Computed values

a-Ga-Zn-O (cation ratio Ga:Zn = 5:1), O atom (bonded to 2 Ga and 1 Zn at 1.83 to 2.03 Å), pristine, quenched model 3 | LAK on r2SCAN geometries (remark: such values missed their lab check; a learned potential made the glass) | ¹⁷O quadrupole coupling C_Q (eQV_zz/h) 5.32 MHz
amorphous InGaZnO_x (In/Ga/Zn molar ratio 1/3/6), O atom (bonded to 1 In and 2 Ga; 3.25 Å from the defect) at an O vacancy (charge 0; the missing O was bonded to 1 In, 1 Ga and 2 Zn; nearest metals Zn at 1.6 Å, Zn at 1.7 Å, In at 2.2 Å, Ga at 2.4 Å and Zn at 2.8 Å) | LAK on r2SCAN geometries (remark: such values missed their lab check; a learned potential made the glass) | ¹⁷O quadrupole coupling C_Q (eQV_zz/h) 4.62 MHz
a-In-Zn-O (cation ratio In:Zn = 1:1), O atom (bonded to 1 In and 3 Zn; 2.57 Å from the defect) at interstitial H (charge -1; as H on metal; nearest metals In at 1.8 Å, In at 1.9 Å, Zn at 2.9 Å, Zn at 3.0 Å and Zn at 3.2 Å) | HSE06 on r2SCAN geometries (remark: such values missed their lab check; a learned potential made the glass; usually not the lowest form at this charge) | ¹⁷O quadrupole coupling C_Q (eQV_zz/h) 2.97 MHz
InGaZnO4 (amorphous, quench rate = 3 K/ps), O atom (bonded to 3 Ga; 3.09 Å from the defect) at an O vacancy with one H 2.1 Å away (charge -1; as H on metal; the missing O was bonded to 2 In, 1 Ga and 1 Zn; the metals nearest to the vacant site are In at 1.3 Å, In at 2.1 Å, Ga at 2.3 Å, Zn at 2.7 Å and Ga at 3.4 Å) | r2SCAN meta-GGA (remark: such values missed their lab check; a learned potential made the glass; metals trap two of the electrons, and in HSE06 such forms are almost never as stable as charge +1) | ¹⁷O quadrupole coupling C_Q (eQV_zz/h) 3.71 MHz | electric field gradient asymmetry parameter 0.71
amorphous In-Ga oxide (In:Ga = 1:5), O atom (bonded to 3 Ga at 1.84 to 1.88 Å) (the lower in coupling of 2 such), defect-free, quenched sample 6 | LAK on r2SCAN geometries (remark: such values missed their lab check; a learned potential made the glass) | ¹⁷O quadrupole coupling C_Q (eQV_zz/h) 5.03 MHz
amorphous In-Ga-Zn oxide (In:Ga:Zn = 1:4:1), O atom (bonded to 3 Ga and 1 Zn; to 3 Ga without the defect; 3.18 Å from the defect) at an O vacancy holding one H (charge +1; as H on metal; the missing O was bonded to 1 In, 1 Ga and 1 Zn; nearest metals Ga at 1.9 Å, In at 2.1 Å, Zn at 2.2 Å, Ga at 3.5 Å and Zn at 3.6 Å) | HSE06 on r2SCAN geometries (remark: such values missed their lab check; a learned potential made the glass; the sign means little, as η is near 1) | ¹⁷O quadrupole coupling C_Q (eQV_zz/h) -2.13 MHz
a-In-Zn-O (cation ratio In:Zn = 5:1), O atom (bonded to 4 In; 2.25 Å from the defect) at an O vacancy (charge 0; the missing O was bonded to 3 In; nearest metals In at 1.6 Å, In at 1.7 Å, In at 2.0 Å and In at 3.8 Å) | HSE06 on r2SCAN geometries (remark: such values missed their lab check; a learned potential made the glass) | ¹⁷O quadrupole coupling C_Q (eQV_zz/h) -2.12 MHz
amorphous Ga-Zn oxide (Ga:Zn = 1:5), O atom (bonded to 4 Zn; 3.57 Å from the defect) at an O vacancy (charge +2; the missing O was bonded to 1 Ga and 3 Zn; nearest metals Zn at 2.3 Å, Zn at 2.4 Å, Zn at 2.5 Å, Ga at 3.1 Å and Zn at 3.4 Å) | HSE06 on r2SCAN geometries (remark: such values missed their lab check; a learned potential made the glass; includes a lasting rearrangement of the glass) | ¹⁷O quadrupole coupling C_Q (eQV_zz/h) 1.75 MHz